Computed values

We ran RPBE//rev-vdW-DF2 on the surface reaction Zn(C2H5)2Cl(ads) + RuCl3(ads) → Ru(C2H5)Cl3(ads) + Zn(C2H5)Cl(ads) on Ru(0001) (remark: only an estimate, as no saddle converged; a reactant or product has no intact minimum) and found that its E_TS − E_IS, with the reactants adsorbed separately as the initial state is 0.07 eV.

We ran optB88-vdW//rev-vdW-DF2 on the reaction AlI3* + CuCl* → AlClI3* + Cu* on Al-terminated θ-CuAl2(001) (remark: the same calculation in rev-vdW-DF2 missed its lab check; further bonds break past the saddle; the top lies below the separated reactants or products) and found that its E_TS − E_IS, with the reactants adsorbed separately as the initial state is 0.12 eV.

When the reaction tmeda* + O* → CH3N(CH3)CH2CHN(CH3)CH3* + OH* on Ni(111) (tmeda: tetramethylethylenediamine) is calculated with r2SCAN+rVV10//rev-vdW-DF2 (remark: the same calculation in rev-vdW-DF2 missed its lab check), the E_TS − E_IS, with the reactants adsorbed separately as the initial state is 1.22 eV.

We ran r2SCAN+rVV10//rev-vdW-DF2 on cyclo[CH(O)CHCH2CH2CHCH]* + O* → cyclo[CH(O)CHCH2CHCHCH]* + OH* on Ir(111) (remark: the same calculation in rev-vdW-DF2 missed its lab check; a lower path, on which other bonds change too, may exist) and found that its E_TS − E_IS, with the reactants adsorbed separately as the initial state is 1.33 eV.